## Hg3InGa2Te3I3 (P31m)
DFT-LDA results
formation energy: -0.54 eV per atom

## Co-Pd-Ni compound Co3PdNi (Cmcm)
GGA-PBEsol results
density of states within about 0.2 eV of the Fermi level: 0.868 states/eV per atom
spin polarisation near the Fermi level: -65.58 %
largest spin moment on one atom: 1.801 μB

## Ba-Ga compound BaGa5 (P6/mmm), (11-20) surface, 9.1 Å slab
r²SCAN results
surface energy: 0.55 J/m²

## lanthanum platinum silicide (LaPt4Si) (Cmmm)
MACE-MPA-0 (machine-learned potential) results
volume: 18.3 Å³ per atom

## Mg-Sc-Rh-Pt compound MgScRhPt (F-43m), (110) surface, 6.7 Å slab
MS-B86bl results
work function: 4.07 eV

## Mo3ReS4Se4 (Pmm2), neutral H interstitial (H_i), calculated in a cell of 24 atoms
rVV10 results
density of states within about 0.4 eV of the Fermi level: 0.455 states/eV per atom

## Pt-Cu compound Pt5Cu3 (R-3m), Pd-on-Pt substitution (PdPt) (site 2 of 3), Pd doping level: 5%
r²SCAN results
density of states within about 0.4 eV of the Fermi level: 0.689 states/eV per atom

## Ga8NAs7 (R3)
DFT-LDA results
remark: doubtful: it includes the strain energy of another functional's geometry
formation energy: -0.20 eV per atom

## Na-Li-La-Bi compound NaLi2LaBi2 (C2/m), neutral Bi vacancy (VBi), 24 atoms per supercell, pure elements as reference
SevenNet-l3i5 (machine-learned potential) results
formation energy: 2.34 eV

## Pt-Al compound Pt2Al3 (P-3m1), (11-20) surface, 4.2 Å slab
rMS-RPBEl results
theoretical band gap: 0.00 eV

## Tl2PdClBr3 (Amm2), (010) surface, 10.1 Å slab
r2SCAN+SOC results
remark: doubtful: it includes the strain energy of another functional's geometry
surface energy: 0.16 J/m²

## MnNi2Zn (Fm-3m), (110) surface, 8.0 Å film
r²SCAN results
density of states within about 0.2 eV of the Fermi level: 0.561 states/eV per atom
largest spin moment on one atom: 4.038 μB

## strontium palladium aluminum silicide (Sr2Pd3AlSi4) (P-4m2), neutral Si on the Pd site (SiPd) (5-fold site), calculated in a cell of 30 atoms
r²SCAN results
mean outward shift of the defect site's first shell of neighbours: -0.049 Å
largest shift of a host atom: 0.152 Å

## stannite-type copper zinc germanium sulfide, Fe-on-Cu substitution (FeCu), 1-in-10 replacement
GGA-PBEsol results
substitution energy: 0.77 eV

## hafnium tantalum silicide (Hf2Ta3Si4) (P21/c), neutral Si vacancy (VSi) (next to 4 Hf, 1 Si and 4 Ta), 36 atoms per supercell, pure elements as reference
r2SCAN+rVV10 results
remark: doubtful: it includes the strain energy of another functional's geometry
formation energy: 2.74 eV

## Bi2SSe2, neutral Se vacancy (VSe) (6-fold site) in a sheet, 35 atoms per supercell, pure elements as reference
MACE-MPA-0 (machine-learned potential) results
formation energy: 1.79 eV

## SnP2O6F2 (P-3)
r2SCAN+D3(BJ) results
theoretical smallest direct gap: 5.665 eV

## zirconium iron silicide (Zr2FeSi2) (C2/m)
r²SCAN results
formation energy: -0.78 eV per atom

## Mg-Ni compound MgNi3 (P-4m2)
EAM (force field) results
shear modulus (Hill average): 42.69 GPa
Young's modulus (Hill average): 115.6 GPa
elastic constant C11: 192.6 GPa
elastic constant C12: 92.43 GPa
elastic constant C13: 108.8 GPa
elastic constant C33: 179.3 GPa

## calcium aluminum selenide (CaAl2Se4) (I422)
HISS results
remark: doubtful
hole mass (harmonic mean over directions): 0.913 m_e

## KTlCdSnTe4 (I222)
PET-MAD-S 1.6 (machine-learned potential) results
volume: 34.3 Å³ per atom

## scandium zirconium silicide (ScZrSi) (P-62m)
r2SCAN+SOC results
density of states within about 0.4 eV of the Fermi level: 0.988 states/eV per atom

## Ta2CrS6 (C2/m), neutral S vacancy (next to 1 Cr and 2 Ta), 36-atom cell
rVV10 results
mean outward shift of the defect site's first shell of neighbours: 0.420 Å
largest shift of a host atom: 0.472 Å

## ZrVMoGe2 (Pmc21)
LAK results
density of states within about 0.4 eV of the Fermi level: 0.641 states/eV per atom